Computed values

LDA on PBEsol geometries run on NiAl [Pm-3m], randomly placed Zr atoms on Al sites, 2.8 per 100 lattice sites, or 6% of the Al sites finished: density of states at the Fermi level = 0.39 states/(eV atom)
harmonic transition-state theory on rev-vdW-DF2 run on reaction Cu(dmap)2* → Cu(CH3N(CH2)CH2CH(CH3)O)(dmap)* + H* on Al/Cu-terminated θ-CuAl2(101), dmap: 1-dimethylamino-2-propoxide (remark: this method missed its lab check on barriers; the surface itself rearranges; it probably has a faster way to split) finished: log10 of the backward rate constant in s⁻¹ (300 °C, per site at unit coverages) = -1.7
RPBE ΔSCF on r2SCAN+rVV10 geometries run on W(110)-(2×1)-O (θ = 1/2, 3-fold hollow sites), C atom (in CH3; bonded to 3 H, and to 3 W of the surface) of the adsorbed product of the step AlMe3 → AlMe2* + Me*, 0.88 nm⁻² coverage (remark: its lab check passed, but had no case like this; the product may have lower forms) finished: core-level C 1s binding energy (from the Fermi level, calibrated to one measured line) = 283.98 eV
DFT (r2SCAN) run on 4H-SiC [P63mc, No. 186], Cl_C–P_C center, 4H polytype, charge 0, Cs symmetry, local vibrational mode: the 2nd highest of 3, in a phonon gap finished: share of the mode's kinetic energy (on the defect's P) = 0.26, share of the mode's kinetic energy (on a nearby C, the higher in share of 2 such) = 0.19, share of the mode's kinetic energy (on a nearby C, the lower in share of 2 such) = 0.14, share of the mode's kinetic energy (on a Si 2.09 Å from the defect's P) = 0.07, share of the mode's kinetic energy (on a Si 2.12 Å from the defect's P, the higher in share of 2 such) = 0.07, share of the mode's kinetic energy (on a Si 2.12 Å from the defect's P, the lower in share of 2 such) = 0.02
PBEsol ΔSCF on r2SCAN+rVV10 geometries run on α-cristobalite SiO2(101) with 4.9 single silanols per nm², Ir atom (in a molecule with no bond to the surface; bonded to 9 C) of intact adsorbed (1,5-cyclooctadiene)(ethylcyclopentadienyl)iridium, coverage 0.61 per nm² (remark: not checked against measurements; less sure for a transition metal in a compound) finished: core-level Ir 4f7/2 binding-energy shift (relative to Ir bonded to 9 C in gaseous Ir(EtCp)(cod)) = 0.22 eV
r2SCAN+rVV10 run on vitreous GeS2, reaction S-S + CH3OH → S-OCH3 + H-S of one molecule with one S-S bond, at one 2.05 Å bond picked as typical, with the attacked S bonded to 1 S and 1 Ge, and the leaving S to 1 S and 1 Ge at an angle of 101° to the bond, at the transition state (remark: a learned potential made the glass; the highest of 2 saddles) finished: Bader charge of the attacked S = 0.02 e, Bader charge of the leaving S = -0.13 e, Bader charge of the molecule's O = -1.06 e, Bader charge of the transferred H = 0.21 e
PBEsol on rescaled r2SCAN geometries run on TaP [I41md], free-standing 1.7 nm diameter [100] nanowire, 48 atoms per repeat, as Ta24P24 (remark: another spin state competes) finished: largest atomic magnetic moment = 0.26 μB, lowest atomic magnetic moment (negative if opposed to the largest) = -0.09 μB, net sum of the atomic magnetic moments (per 48-atom cell) = 0.45 μB
DFT (PBEsol) run on cubic zinc-blende GaN with 8.33% of the cations substituted by Li and 16.7% by Zr, zero external stress, random alloy modelled by one Ga36Zr8Li4N48 SQS (remark: the same calculation in HSE06 missed its lab check) finished: calculated band gap (counting any defect levels) = 0.70 eV
HSE06 on r2SCAN+rVV10 geometries run on bilayer van der Waals heterostructure of MgBr2 on ZrSe2 in the antiparallel AbC AcB configuration, anion positions in capital letters, lowest plane first, strained to remove the lattice mismatch (remark: not checked against measurements) finished: calculated band gap = 1.24 eV
r2SCAN ΔSCF on r2SCAN+rVV10 geometries run on fluorinated wurtzite ZnO(10-10) with 11.9 F per nm², In atom (in C2H6In; bonded to 2 C, and to O and F of the surface) of reacted InMe3 (split into C2H6In (on F and O) and CH3 (on Zn)), 0.75 nm⁻² coverage (remark: not checked against measurements; the surface is metastable, as it has a lower form; other products may be lower) finished: core-level In 3d5/2 binding-energy shift (relative to In bonded to 3 C in gaseous InMe3) = 0.82 eV, initial-state part of the In 3d5/2 shift (relative to In bonded to 3 C in gaseous InMe3) = 1.90 eV, final-state (screening) part of the In 3d5/2 shift (relative to In bonded to 3 C in gaseous InMe3) = -1.08 eV
DD-r2SCAN run on ordered Hf0.5Zr0.5O2 [Pc, No. 7], Y_Zr–Vac_O center, O position, neighbour shell 1 Hf + 2 Zr averaging 2.11 Å, spin moment 0 μB at q = +1, 1 μB at q = 0 finished: mass-weighted displacement ΔQ between the charge states (+1/0) = 3.07 amu^½ Å, largest displacement of an atom between the charge states (+1/0) = 0.24 Å
HISS run on monoclinic ZrO2 [P21/c], Ti on Zr's site, net spin 1 μB at charge -1 and 2 μB at charge -2 (remark: this method missed its lab check) finished: transition level above valence band (-1/-2) = 5.72 eV, transition level below conduction band (-1/-2) = 0.42 eV
RPBE run on single Hf atom adsorbed on clean ZrN(100) (remark: the same calculation in r2SCAN+rVV10 missed its lab check on barriers; the program warned about an electronic state) finished: hopping diffusion barrier in the easiest direction = 0.897 eV
r2SCAN on HSE06 geometries run on beta-Si3N4 [P63/m], Mg on Si's site next to P on Si's site, charge 0, spin 1/2, about C1 symmetry, nucleus: N with 2 Si at 1.74 Å and 1 Mg at 2.00 Å, with the most spin finished: quadrupole coupling eQVzz/h of ¹⁴N = 4.54 MHz, net spin on the atom (in its Voronoi cell) = 0.688 electrons
DD-PBE0 on HSE06 geometries run on HfSiO4 [I41/amd, No. 141], Si_Hf–H_i center, charge 0, spin 1/2, about C1 symmetry, nucleus: O with 2 Si at 1.66 to 1.68 Å and 1 Hf at 2.31 Å, 1.68 Å from the atom with the most spin (remark: this charge is never the stable one) finished: isotropic ¹⁷O hyperfine coupling a = -50.6 MHz, axial ¹⁷O hyperfine coupling b (A∥ = a + 2b) = -7.15 MHz, quadrupole coupling eQVzz/h of ¹⁷O = -5.04 MHz, net spin on the atom (in its Voronoi cell) = 0.041 electrons
DD-RSH-CAM run on ordered AlSb0.125As0.875 [F-43m, No. 216], I_As defect, ordered-alloy cell, site 4b, Al coordination number 4, mean interatomic distance to these Al atoms 2.48 Å finished: distance from the I atom to its nearest neighbour, Al (charge +2) = 2.84 Å, displacement of the I atom from the lattice site (charge +2) = 0.02 Å, distance from the I atom to its nearest neighbour, Al (charge +1) = 2.88 Å, displacement of the I atom from the lattice site (charge +1) = 0.01 Å, distance from the I atom to its nearest neighbour, Al (charge 0) = 2.80 Å, displacement of the I atom from the lattice site (charge 0) = 0.02 Å